First-principles data

Hf_Sn× (site 1 of 3) in HfSn3S4Se4 [P3m1, no. 156] (36-atom supercell) was studied in r²SCAN+rVV10, where its computed largest spacing between adjacent energy levels near the Fermi level equals 0.701 eV and its computed E_gap (HOMO-LUMO) equals 0.701 eV.

Within PET-OMAD-S (machine-learned potential), Ta4VGe3 [I4/mcm, no. 140] is found to have a min. optical phonon freq. at Γ (imag. as negative) of 77.04 cm^-1.